crystal, case, functional, remark, result
AlF3 adsorbed on Al-terminated Al3Ta(110), -, rev-vdW-DF2, this method missed its lab check on binding energies, harmonic Gibbs free energy of adsorption at 10 Pa and 200 °C -1.12 eV; harmonic Gibbs free energy of adsorption at 10 Pa and 300 °C -0.86 eV; harmonic Gibbs free energy of adsorption at 10 Pa and 400 °C -0.61 eV
isolated system of one neutral helium atom and one neutral iron atom, "lowest electronic state found, relative to the separated-atom limit", scalar-relativistic ωB97M-V, not checked against measurements, two-body interaction energy at 0.25 Å separation 754.5 eV; two-body interaction energy at 0.3 Å separation 492.0 eV; two-body interaction energy at 0.35 Å separation 331.5 eV; two-body interaction energy at 0.4 Å separation 230.3 eV; two-body interaction energy at 0.45 Å separation 164.7 eV; two-body interaction energy at 0.5 Å separation 121.0 eV
CF3CHO adsorbed on Ru(0001), -, detailed balance with unit sticking on optB88-vdW//rev-vdW-DF2, the same calculation in rev-vdW-DF2 missed its lab check on binding energies, log10(kd/s⁻¹) for desorption at 200 °C 1.7; log10(kd/s⁻¹) for desorption at 300 °C 4.5; log10(kd/s⁻¹) for desorption at 400 °C 6.5
m-hafnium(IV) oxide, "O-site As (As_O), O sublattice position coordinated by 4 Hf atoms, mean separation 2.20 Å, total spin magnetization 0 μB (charge state +5), 1 μB (charge state +4), metastable state of the +5 defect", DFT (r2SCAN), "it has rearranged away from the named sites; one charge is never the lowest (negative U); an unsure charge correction; the host also self-traps holes; such barriers missed their lab check, and real ones can be far lower", classical hole capture barrier at charge +4 from the configuration coordinate diagram 0.15 eV
reaction Rh(Me-amd)* → Rh* + Me-amd* on Al/Rh-terminated RhAl(110), "Me-amd: N,N'-dimethylacetamidinate", harmonic transition-state theory on rev-vdW-DF2, this method missed its lab check on barriers, log10 kf(200 °C) in s⁻¹ 12.0; log10 kf(300 °C) in s⁻¹ 12.1; log10 kf(400 °C) in s⁻¹ 12.2; base-10 logarithm of the per-site reverse rate constant in s⁻¹ at 300 °C and unit coverages 10.9
isolated system of one neutral selenium atom and one neutral barium atom, "lowest state found, impact parameter b = 0, vs. Ecm", scalar-relativistic LDA, not checked against measurements, distance of closest approach at 1 eV 1.970 Å; distance of closest approach at 3 eV 1.902 Å; distance of closest approach at 10 eV 1.742 Å; distance of closest approach at 30 eV 1.511 Å; distance of closest approach at 100 eV 1.211 Å; distance of closest approach at 300 eV 0.933 Å
Ga2O3 in the amorphous state, "Ga atom (bonded to 4 O; 3.97 Å from the defect) at an O vacancy holding two H (charge 0; as two H on metals; the missing O was bonded to 4 Ga; nearest metals Ga at 1.8 Å, Ga at 2.1 Å, Ga at 2.2 Å, Ga at 2.3 Å and Ga at 3.2 Å)", DFT (r2SCAN), such values missed their lab check; a learned potential made the glass, ⁷¹Ga QCC (C_Q) 10.9 MHz; EFG asymmetry parameter η 0.34
Si(100)-(2×1):H with one H on each dimer atom, "etch step (*O)(*Si)(*SiH)SiF + HF(g) → (*O)(*SiH)SiF2 + *SiH (HF breaking the Si-Si back bond; O inserted in one of its back bonds), surface unit cell of 1.18 nm²", ωB97M-V//r2SCAN+rVV10, r2SCAN+rVV10 missed its lab check on barriers, "activation energy Ea, referenced to the adsorbed state 1.79 eV; relative energy of the transition state, with the separated reactants as zero 1.40 eV; reverse barrier 2.98 eV"
bimolecular gas-phase exchange GaF3 + AlCl3 → GaClF2 + AlCl2F, -, ωB97X-D3(BJ), -, "new Ga–Cl bond length in the first product 2.09 Å; Mayer bond order between the newly bonded Ga and Cl atoms in the first product 1.22; net atomic charge of Ga in the first product by Hirshfeld partitioning 0.72 e; Al-F distance (new bond, second product) 1.64 Å; Al–F Mayer bond order in the second product (new bond) 1.15; Hirshfeld charge of the aluminum atom in the second product 0.64 e"
amorphous TiO2 surface with an OH density of 4.1 nm⁻², "reaction O-H* + RuCpEt(CO)2 → O-Ru(C5H5)(CO)2* + C2H6 (RuCpEt(CO)2 = dicarbonyl(cyclopentadienyl)(ethyl)ruthenium), 1.46 nm² surface unit cell", optB88-vdW//r2SCAN+rVV10, r2SCAN+rVV10 missed its lab check on barriers; one patch of a glass that a learned potential made, "activation energy Ea referenced to the adsorbed state 1.07 eV; transition-state level, with the zero of energy at the separated reactants -0.09 eV"
amorphous InGaZnO4 of low density (5.24 g/cm³), metal with the most spin at an O vacancy holding one H (charge 0; with one electron trapped on metals), HSE06 on r2SCAN geometries, not checked against measurements; a learned potential made the glass; this method's Ga and In couplings were 30 to 70% too small in two measured radicals; the isotropic part lacks core polarization; such forms are almost never the stable ones; some sites may ionize in a larger cell, isotropic ¹¹⁵In hyperfine coupling (mean over 8 sites where that is In) 5178 MHz; isotropic part of the ¹¹⁵In hyperfine tensor (lowest across 8 sites where the atom concerned is In) 2823 MHz; highest ¹¹⁵In Fermi contact hyperfine coupling over 8 sites where the metal in question is In 7227 MHz; scatter (1σ) of the isotropic ¹¹⁵In hyperfine coupling (over 8 sites where that is In) 1560 MHz
"cubic SiC (3C, F-43m) doped with 4.5×10²⁰ cm⁻³ Sb (0.926% of the C sites)", "neutral dopants arranged periodically, fixed undoped r2SCAN cell, without spin-orbit interaction", LAK on r2SCAN geometries, not checked against measurements, EF − E_CBM of the pure host at equal electron concentration with a homogeneous compensating background charge 0.296 eV